Simulation summary

Fe2Co2Ge(0001) surface (space group #166), 12.4 Å film by r2SCAN+rVV10 (remark: doubtful: it includes the strain energy of another functional's geometry) → surface energy 2.68 J/m^2
ScFeC2(100) surface (space group #129), 6.6 Å film by r2SCAN meta-GGA → surface energy 1.96 J/m^2
CaZn2Al2(110) surface (space group #129), 6.2 Å film by DFT-LDA (remark: doubtful: it includes the strain energy of another functional's geometry) → surface energy 1.20 J/m^2
Rb3RhH6(110) surface (space group #225), 12.2 Å film by PET-OMat-S+D3(BJ) (machine-learned potential) → surface energy 0.42 J/m^2
Ag5Cu3(11-20) surface (space group #160), 5.6 Å film by PET-OMat-S (machine-learned potential) → surface energy 0.97 J/m^2
L12 NbRu3(311) surface, 7.0 Å film by DFT-LDA (remark: doubtful: it includes the strain energy of another functional's geometry) → surface energy 3.38 J/m^2
FeBi2HfO6(010) surface (space group #14), 9.0 Å film by DFT (PBEsol) → surface energy 0.73 J/m^2
CoNi3(10-10) surface (space group #166), 4.2 Å film by MEAM (force field) → surface energy 1.94 J/m^2
Sr6PtBi2(10-10) surface (space group #189), 15.2 Å film by optPBE-vdW (remark: doubtful: it includes the strain energy of another functional's geometry) → surface energy 0.48 J/m^2
Au4Ag3Sn2(001) surface (space group #12), 17.1 Å film by HSE06 hybrid DFT (remark: doubtful: it includes the strain energy of another functional's geometry) → surface energy 0.81 J/m^2
Sc4Rh2Ga (space group R-3m), (0001) surface, 21.8 Å film by vdW-DF3-opt1 (remark: doubtful: it includes the strain energy of another functional's geometry) → surface energy 1.22 J/m^2
Sr2Au(001) surface (space group #58), 4.5 Å film by DFT (PBEsol) → surface energy 0.57 J/m^2
TaWSi4(110) surface (space group #123), 4.6 Å film by r2SCAN+SOC → surface energy 2.25 J/m^2
Ir4RhAl5(110) surface (space group #123), 6.3 Å film by rMS-RPBEl (remark: doubtful: it includes the strain energy of another functional's geometry) → surface energy 2.20 J/m^2
NbW2Mo4(110) surface (space group #69), 6.4 Å film by DFT (PBEsol) → surface energy 3.52 J/m^2
TiIrGe(001) surface (space group #62), 14.7 Å film by mBEEF (remark: doubtful: it includes the strain energy of another functional's geometry) → surface energy 2.32 J/m^2
CoCu5Sn6(11-20) surface (space group #148), 10.6 Å film by PET-OMat-S (machine-learned potential) → surface energy 0.78 J/m^2
In4GaP4As (space group Imm2), (010) surface, 4.1 Å film by DFT (PBEsol) → surface energy 0.56 J/m^2
MoIr5(110) surface (space group #12), 10.4 Å film by HSE06 hybrid DFT (remark: doubtful: it includes the strain energy of another functional's geometry) → surface energy 3.55 J/m^2
Fe3Ni(0001) surface (space group #166), 5.7 Å film by MEAM (force field) → surface energy 2.40 J/m^2
Zr4C2SbS(11-20) surface (space group #187), 6.8 Å film by r2SCAN meta-GGA → surface energy 1.98 J/m^2
Nb2B3(001) surface (space group #63), 4.7 Å film by r2SCAN meta-GGA → surface energy 3.23 J/m^2
Au6AgIn2 (space group P42/mnm), (100) surface, 8.9 Å film by r2SCAN meta-GGA → surface energy 0.91 J/m^2
TiMo11 (space group Cmmm), (010) surface, 19.9 Å film by r2SCAN meta-GGA → surface energy 3.01 J/m^2